DFT results

Formula	Symmetry	System	Functional	Remark	Result
Sc2Pt4ZnCd	Cmmm	-	rSCAN	doubtful: it includes the strain energy of another functional's geometry	mixing energy relative to ScPt₂Zn and ScPt₂Cd in the I4/mmm structure 8.834 meV per atom
TlInCl₃	R3	-0.75% biaxial strain in the (0001) plane	DD-r2SCANH	-	theoretical minimum vertical band gap 3.936 eV
Ti₂CuIn	P4/mmm	-	PET-OMat-S (machine-learned potential)	-	cell volume per atom 16.8 Å3/atom
Mg₃Zn₃S₅Se	P3m1	-	DFT-LDA	-	directional harmonic mean hole mass ⟨1/mh*⟩⁻¹ 0.411 mₑ
Hf₂InN	R3m	-	PET-OMat-S (machine-learned potential)	-	Voigt–Reuss–Hill shear modulus 81.40 GPa; E_VRH 204.6 GPa; energy difference ΔE with respect to the P63/mmc phase 14.36 meV per atom; Poisson's ratio (Voigt–Reuss–Hill average) 0.257; polycrystalline longitudinal elastic wave velocity vl 4.573 km s⁻¹; transverse sound velocity vt of the polycrystalline aggregate 2.617 km s⁻¹
BaAl₂Si₂	I4/mmm	-	DFT-LDA	doubtful: it includes the strain energy of another functional's geometry	ΔHf -0.35 eV per atom
ZnHfN₂	P3m1	at 10 GPa	GW (G0W0 from r2SCAN)	-	theoretical Eg 3.33 eV
K₂ThSnS₄	P2/m	-	r2SCAN+SOC	-	ΔHf -1.60 eV per atom
La4ZnIn	P4/mmm	-	r2SCAN meta-GGA	-	cell volume per atom 31.4 Å3/atom
Li₂TiF₆	P3̄1m	-	DD-PBE0	-	theoretical minimum vertical band gap 9.294 eV
LiYPtSn	F4̄3m	-	r2SCAN meta-GGA	-	cell volume per atom 18.8 Å3/atom
RbLi₂SbBr₆	R3̄	-	vdW-DF-cx	-	bulk modulus K 16 GPa
HfPtSSe3	P3m1	-	rVV10	-	ΔHf -0.91 eV per atom
TiCu3Ga4	P4/mmm	-	HSE06 hybrid DFT	-	ΔHf -0.18 eV per atom
Cu₂CdGeS₃Se	Cm	-	DFT (PBEsol)	-	cell volume per atom 20.1 Å3/atom
Mn2RuC6As6	P-31m	-	HSE06 hybrid DFT	-	ΔHf 1.21 eV per atom
Ba2YZrO6	C2/m	-2.4% biaxial strain in the (001) plane	r2SCAN meta-GGA	-	longest Zr–neighbour distance in the first coordination sphere 2.095 Å; out-of-plane strain ε⊥ for the (001) orientation 2.202 %
NaBa₄CuC₂O₁₀	I4̄2m	-	PBEsol+DMFT	-	largest long-lived d-shell local moment in the paramagnetic state 0.018 μB; largest instantaneous d-shell magnetic moment 0.811 μB
Ga₅Al₃TeSe₇	P3m1	-0.75% biaxial strain in the (0001) plane	PET-OMat-S+D3(BJ) (machine-learned potential)	without LO-TO splitting	highest optical phonon frequency at Γ 451 cm⁻¹
Cd₃Zn₂SeTe₄	I4̄m2	-	Stillinger-Weber (force field)	-	C44 27.18 GPa; Poisson's ratio (Voigt–Reuss–Hill average) 0.306; polycrystalline longitudinal elastic wave velocity vl 3.739 km s⁻¹; transverse sound velocity vt of the polycrystalline aggregate 1.976 km s⁻¹; Debye temperature from elastic constants 210.7 K
MgLaAgIn	F-43m	-	DFT (PBEsol)	without LO-TO splitting	highest optical phonon frequency at Γ 179 cm⁻¹
PtSnS2Se2	Pm	at 6 GPa	rVV10	-	theoretical Eg 0.00 eV
Mg₂Sn₂Se₃Te	Cm	-3% biaxial strain in the (100) plane, other dimensions held	r2SCAN meta-GGA	-	minimum optical phonon frequency ω_min at the Γ point (imaginary modes negative) 44.31 cm⁻¹
BeMgGeTe₄	I4̄	-	DFT (PBEsol)	-	average electron effective mass 0.28 mₑ
IrCo₂Al₃	Cmmm	-	r2SCAN+rVV10	-	ΔHf -0.69 eV per atom
RbAgTl2BrCl3	Pm	-	r2SCAN meta-GGA	without LO-TO splitting	highest optical phonon frequency at Γ 201 cm⁻¹
SrNi₂As₂	I4/mmm	-	SCAN	doubtful: it includes the strain energy of another functional's geometry	ΔHf -0.72 eV per atom
Zr₂FePd	P4/mmm	-	PET-OMat-S (machine-learned potential)	doubtful: it relaxed to a cell whose proportions differ from the given one's by over 8%	cell volume per atom 17.3 Å3/atom
Mo₃AlGa₂Sb₃	Fmm2	-	HSE06 hybrid DFT	-	ΔHf -0.14 eV per atom
TiRh₇	Fm3̄m	-	MACE-MPA-0 (machine-learned potential)	without LO-TO splitting	highest optical phonon frequency at Γ 246 cm⁻¹
Mg₂Ru₂P	P4/mbm	-	DFT (PBEsol)	-	C33 189.3 GPa; C44 46.03 GPa; Poisson's ratio (Voigt–Reuss–Hill average) 0.309; polycrystalline longitudinal elastic wave velocity vl 6.138 km s⁻¹; transverse sound velocity vt of the polycrystalline aggregate 3.227 km s⁻¹; Debye temperature from elastic constants 430.7 K
ZrNiCuAl	F-43m	-0.75% biaxial strain in the (001) plane	TPSS	-	theoretical Eg 0.00 eV